Calculations on In2GaAl3N6 (P3m1) with GW (G₀W₀@PBE) yield a theoretical smallest direct gap of 1.913 eV.